Computed values

Q: What does DFT-PBEsol give for orthorhombic TiV3(010) surface (space group Cmcm, orthorhombic) (8.6 Å thick film)?
A: The surface energy γ is 2.3 J/m2.